Calculations on YInO3 (P63/mmc, hexagonal) with r2SCAN+rVV10 yield a formation energy of -2.89 eV per atom.
With PBEsol, we obtain for Zr3NiO (Cmcm, orthorhombic) a cell volume per atom of 15.6 Å³ per atom.
Calculations on GdY3V4O16 (C222, orthorhombic) with a test of r2SCAN's magnetic order (no splitting calculated) (remark: not an altermagnet) yield a HSE06 mean altermagnetic band splitting of 0.000 eV.
With the RPA on a second structure type (on r2SCAN's orbitals), we obtain for chalcopyrite CdSnSb2 a ΔE_RPA (α-NaFeO2 type − this phase) of 99 meV atom⁻¹ and a magnitude of the RPA total-energy difference relative to the α-NaFeO2-type phase of 99 meV atom⁻¹.
With DFT (HSE06), we obtain for SrV2O5 (Pmmn, orthorhombic) an energy gap Eg of the HSE06 starting point for one-shot GW of 3.34 eV.
Calculations on Fe4O5(0 1 2) (Cmcm, orthorhombic) with r2SCAN yield a workfunction of 4.62 eV.
Calculations on TiRu3Be8 (P3m1, trigonal) with r2SCAN yield a magnetic moment per atom of 0.00 μB/atom.
With r2SCAN, we obtain for TbSc2 (R-3m, rhombohedral) a cell volume per atom of 27.2 Å³ per atom.
Calculations on L21 Co2MnSn (u: 3.0, double counting: fixed, bands: r2scan, kelvin: 600) with r2SCAN+DMFT at 600 K with U = 3 eV and a fixed double counting, paramagnetic yield a DMFT spectral gap in the paramagnetic state of 0.0 eV, a largest long-lived local moment of the paramagnet along a single axis from dynamical mean-field theory of 3.40 μB and a highest DMFT-calculated instantaneous local moment along the quantization axis of 3.60 μB.
Calculations on CuMg3O4 (I4/mmm, tetragonal) with r2SCAN yield a calculated bandgap energy of 0.00 eV.
Calculations on CdGaPS(01-15) (R3m, rhombohedral) with r2SCAN (remark: may be polar) yield a surface formation energy of 0.85 J/m².
With optB86b-vdW, we obtain for HfHg (P4/nmm) a density of 14.82 g/cm3, a decomposition energy ΔEd (compound minus competing phases) of 23 meV atom⁻¹ and a DOS(EF) of 0.79 per eV per atom.
With r2SCAN, we obtain for SrPt2O6 (P-31m) a formation energy of -1.15 eV per atom.
Calculations on gamma-Ti3O5 (C2/c, monoclinic) with r2SCAN+U yield a compression modulus of 191 GPa.
With r2SCAN, we obtain for CaNi3Zn2(20-21) (P6/mmm, hexagonal) (spin polarization neglected) a surface formation energy of 1.48 J/m².
With r2SCAN, we obtain for TiV5 (P-1) a magnetic moment per atom of 0.00 μB/atom.
With r2SCAN, we obtain for TaNiP (P-62m, hexagonal) a density of 11.66 g/cm3, a decomposition energy ΔEd (compound minus competing phases) of 73 meV atom⁻¹, an E_coh per atom of 6.07 eV per atom and a DOS(EF) of 0.44 per eV per atom.
With r2SCAN, we obtain for CaSc4O6 (Cmcm, orthorhombic) a magnetic moment per atom of 0.00 μB/atom.
Calculations on Rb2Ba6Sb5HO (I4/mcm, tetragonal) with HSE06 yield a calculated bandgap energy of 1.48 eV.
With r2SCAN+rVV10, we obtain for sulvanite Cu3VS4(1 0 0) a valence band maximum below the vacuum level of 4.57 eV.
With the RPA on formation and cohesion (on r2SCAN's orbitals), we obtain for ordered Zr0.5Ti0.5W2 (F-43m, cubic) (remark: from hcp Zr and hcp Ti) a formation energy from exact exchange plus RPA correlation (EXX+RPA) of 0.00 eV per atom.
Calculations on AgCd2GaS4 (Pmn21) with G0W0@r2SCAN yield a calculated difference between the direct and fundamental G0W0 band gaps without excitonic effects of 0.00 eV.
Calculations on Sr3SiO5 (P4/ncc, tetragonal) (spin polarization neglected) with r2SCAN+rVV10 yield a formation energy of -3.29 eV per atom.
With r2SCAN, we obtain for CaLaCuFeO6 (Pc, monoclinic) a calculated bandgap energy of 0.00 eV.
Calculations on Y2FeCo2 (Cmce, orthorhombic) (double counting: fixed, bands: r2scan, kelvin: 600) with r2SCAN+DMFT at 600 K with a fixed double counting, paramagnetic yield a DMFT spectral gap in the paramagnetic state of 0.0 eV, a largest long-lived local moment of the paramagnet along a single axis from dynamical mean-field theory of 1.39 μB and a highest DMFT-calculated instantaneous local moment along the quantization axis of 2.15 μB.
With r2SCAN, we obtain for Ca3Pd20Ge6 (Fm-3m) a magnetic moment per atom of 0.00 μB/atom.
With r2SCAN, we obtain for Li2AgF6 (P42/mnm, tetragonal) a formation energy of -1.99 eV per atom.
Calculations on K4CoMo3O12 (P-1, triclinic) with r2SCAN+U yield a cell volume per atom of 17.5 Å³ per atom.
With the RPA on formation and cohesion (on r2SCAN's orbitals), we obtain for wurtzite GaN (P63mc, hexagonal) a formation energy from exact exchange plus RPA correlation (EXX+RPA) of -0.64 eV per atom and an E_coh (RPA) of 4.38 eV per atom. In the lab, it shows a formation enthalpy of -160 kJ/mol and a cohesive energy of 4.48 eV per atom (wurtzite).
Calculations on LaAg2Bi2(1 1 1) (Cmcm, orthorhombic) with r2SCAN+rVV10 yield a workfunction of 3.93 eV.
Calculations on ordered Cd0.5Zn0.5SiAs2 (I-4, tetragonal) with r2SCAN+rVV10 yield a density of 4.93 g/cm3, a decomposition energy ΔEd (compound minus competing phases) of 11 meV atom⁻¹ and an E_coh per atom of 3.33 eV per atom.
With r2SCAN+U+rVV10, we obtain for Mn3(SeO3)4 (P-1, triclinic) a density of 4.22 g/cm3 and a decomposition energy ΔEd (compound minus competing phases) of 42 meV atom⁻¹.